Mn4CdSe8 (F-43m), temperature: 300
functional: Boltzmann equation in r²SCAN
average frequency-normalised phonon broadening at 300 K at the r2SCAN level: 1.7 %

FeB-type HfSi
functional: r²SCAN+rVV10, for the best-conducting or the mean polarisation
remark: above a zero of ε1 at 0.40 eV that is too damped to count
lowest plasmon energy (best-conducting or mean polarization): 19.04 eV

Sn2Pd2Sr(100) (P21/m)
functional: r²SCAN
vacuum work function: 3.91 eV

BaBr2O6 (Fdd2)
functional: r²SCAN
enthalpy of formation: -0.74 eV/atom
measured: BaBr2O6 (phase not stated): formation enthalpy -752.66 kJ/mol, or -0.86676 eV/atom (298 K)

ZnCu2SiSe3S (Cm)
functional: r²SCAN
lattice contribution to the thermal conductivity along a at 300 K (Boltzmann transport, r2SCAN functional): 5.33 W m-1 K-1
κL along b at 300 K (r2SCAN, phonon BTE): 5.25 W m-1 K-1
κL along c at 300 K (r2SCAN-BTE): 5.28 W m-1 K-1
Λ at κ_cum/κL = 0.5 (r2SCAN phonon BTE, 300 K): 166.3 nm
lattice contribution to the thermal conductivity at 300 K (directional average, single isotope per element, r2SCAN + BTE): 5.37 W m-1 K-1
r2SCAN BTE 4ph share of heat-carrying phonon scattering at T = 300 K: 10.9 %

Sn3Bi2Te2S4 (R-3m)
functional: r²SCAN+rVV10
enthalpy of formation: -0.38 eV/atom

BiSn2Ga (R3m)
functional: r²SCAN+rVV10
mass per unit volume: 6.43 g/cm³
ΔE vs. competing phases: 20 meV per atom
cohesive energy: 3.11 eV/atom
DOS(EF): 0.05 per eV per atom

ZnIrHf(001) (Cmcm)
functional: r²SCAN
vacuum work function: 4.23 eV

BiTl2Ca (P4/mmm)
functional: r²SCAN+rVV10
magnetic moment per atom: 0.00 μB per atom

CdNdCsTe3 (Cmcm)
functional: r²SCAN
remark: 4f moments left out
magnetic moment per atom: 0.00 μB per atom

BiGd3O3(100) (C2/m)
functional: r²SCAN
vacuum work function: 2.26 eV

TiSi2O6 (C2), temperature: 300
functional: r²SCAN
maximum directional lattice thermal conductivity at 300 K from the Boltzmann transport equation with r2SCAN: 3.51 W m-1 K-1
lattice contribution to the thermal conductivity at 300 K (directional average, single isotope per element, r2SCAN + BTE): 2.95 W m-1 K-1
r2SCAN BTE 4ph share of heat-carrying phonon scattering at T = 300 K: 39.4 %
Λ at κ_cum/κL = 0.5 (r2SCAN phonon BTE, 300 K): 3.3 nm
lattice contribution to the thermal conductivity along a at 300 K (Boltzmann transport, r2SCAN functional): 2.70 W m-1 K-1
κL along b at 300 K (r2SCAN, phonon BTE): 2.62 W m-1 K-1

Cd3Ni2La2 (Cmmm)
functional: r²SCAN
mass per unit volume: 7.67 g/cm³
ΔE vs. competing phases: 87 meV per atom
cohesive energy: 3.18 eV/atom
DOS(EF): 0.59 per eV per atom

GaInAg2S4 (I-4)
functional: r²SCAN+rVV10
G: 16 GPa
E: 43 GPa

Nb3SiC (Cmcm)
functional: r²SCAN
enthalpy of formation: -0.71 eV/atom

Cu2SrO2 (I41/amd)
functional: HSEsol
atomic volume: 14.2 Å^3/atom

Sn3InTe4 (P4/mmm)
functional: r²SCAN+rVV10
G: 25 GPa
E: 63 GPa

TiTlSbO6 (P312)
functional: HSE06
atomic volume: 12.2 Å^3/atom

LaNdSe3 (Pnma)
functional: HSE06
remark: 4f levels left out
computed minimum direct energy gap: 1.20 eV

GaMgF5(10-2) (C2/c)
functional: r²SCAN
E_surf: 0.51 J m⁻²

Heusler GaMnCo2
functional: r²SCAN+DMFT at 600 K with a fixed double counting, paramagnetic, with an assumed rate for phonons
DMFT resistivity at 600 K: 182 micro-ohm cm

Nb2MnMg2O8 (C2/c)
functional: r²SCAN+U, with HSE06's ε∞
highest phonon frequency at Γ with the non-analytical term correction: 862 cm⁻¹

Li2CdTiO4 (P2/c)
functional: r²SCANh
computed minimum direct energy gap: 4.41 eV
computed E_gap with SO coupling: 4.22 eV
mass per unit volume: 4.97 g/cm³
ΔE vs. competing phases: 62 meV per atom

Ni4TiGeO8 (F-43m)
functional: Boltzmann equation in r²SCAN+U
fraction of the lattice thermal conductivity from wave-like tunneling at 300 K in r2SCAN with a Hubbard U correction: 1.7 %
mode-averaged phonon linewidth normalized by frequency at 300 K in r2SCAN with a Hubbard U correction: 1.1 %